Simulation summary

With HSE06 ΔSCF, we obtain for a Hf atom (bonded to 8 O at 2.10 to 2.42 Å; 4.6 Å from the defect's centre; 2.0 Å into the amorphous HfO2 from the interface) at interstitial O (charge +2; 5.4 Å into the amorphous HfO2 from the interface) in a stack of amorphous SiO2 with an amorphous HfO2 overlayer (remark: atoms' shifts narrowly missed their lab check; one small model of the interface; includes a wider rearrangement of the stack; the frozen core made Hf's shifts 21% too large in test molecules) a ΔEB(Hf 4f) referenced to the average line position inside the a-HfO2 layer without the defect of 0.45 eV. Calculations on a Hf atom (bonded to 5 O at 2.04 to 2.14 Å and 1 F at 2.28 Å; bonded to the added F; 2.9 Å into the amorphous HfO2 from the electrode's outer plane) at F on O's site (1.8 Å into the amorphous HfO2 from the electrode's outer plane) in a stack of amorphous HfO2 film with Ti3AlC(001) top and bottom electrodes with PBEsol ΔSCF on r²SCAN geometries (remark: atoms' shifts narrowly missed their lab check; one small model of the interface; the stack's own moments are left out; without the defect, a final state screened by an electron from the metal, up to 1 eV under the poorly screened one; a final state screened by an electron from the metal, up to 1 eV under the poorly screened one; the frozen core made Hf's shifts 21% too large in test molecules) yield an EB(Hf 4f, with defect) − EB(Hf 4f, same atom without defect) of 0.12 eV, a Hf 4f initial-state shift referenced to the same atom without the defect of 0.34 eV and a final-state term of ΔEB(Hf 4f) relative to the same atom in the defect-free model of -0.22 eV.